First-principles data

| compound | symmetry | method | remark | highest optical phonon frequency at Γ [1/cm] |
|---|---|---|---|---|
| Ti2HfMoC4 | C2/m | PBEsol | without LO-TO splitting | 715 |
| Zr2Ti2CrN5 | I4mm | PBEsol | not the ground state; without LO-TO splitting | 664 |